Computed values

[r2SCAN+rVV10] LaScO3(100)/SrTiO3(110) junction: work of separation = 2.87 J/m², shortest distance across = 1.97 Å, interface dipole = -0.424 eV
[r2SCAN with HSE06 band edges] Zr contact to InAlP2(001) (remark: this method failed a lab check: a barrier's change between two contacts on one III–V crystal; this method failed a lab check: a barrier's change between two nitrides or other such compounds on Si or Ge): electron barrier = 1.02 eV, hole barrier = 1.21 eV
[r2SCAN] lanthanum aluminum germanide (La3AlGe) (Pmc21, orthorhombic): density = 5.69 g/cm³, energy above competing phases = 45 meV/atom, cohesive energy = 4.46 eV/atom, states at Fermi level = 0.38 per eV per atom
[r2SCAN+rVV10] LaSe(100)/NiF2(100) junction: shortest distance across = 2.30 Å, interface dipole = -3.43 eV
[r2SCAN+rVV10] MgBr2(0001)/Ge(100) junction, coincidence cell 2: work of separation = 0.175 J/m², shortest distance across = 3.56 Å, interface dipole = -0.509 eV
[r2SCAN+rVV10] erbium aluminum silicide (Er2AlSi3) (Pnma, orthorhombic): work of adhesion to Mg(0001) by r2SCAN+rVV10 = 1.36 J/m², energy of the interface with Mg(0001) by r2SCAN+rVV10 = 0.51 J/m², wetting ratio with Mg(0001) by r2SCAN+rVV10 = 0.958
[r2SCAN+rVV10] I4/m Ti5Te4(110) on P-3m1 SnS2(0001): shortest distance across = 2.54 Å, interface dipole = -1.50 eV
[r2SCAN+rVV10] Amm2 BaTiO3(100) on P42/nmc ZrO2(001): work of separation = 1.55 J/m², shortest distance across = 1.92 Å, interface dipole = -0.485 eV